DFT results

crystal  method  remark  adatom–Ga bond length (shortest) at the most stable site [Å]  had at the global-minimum site (zero at the clean surface's outermost atom) [Å]  abs(ms) of the adatom from Hirshfeld partitioning, lowest-energy adsorption site [μB]
Co monomer on Al(111) with a quarter of the first-layer atoms replaced by Ga  r2SCAN+rVV10  the adatom is metastable, as it's lower once it enters or rearranges the surface; functionals disagree on its spin; the added element's arrangement is assumed  2.31  1.43  1.84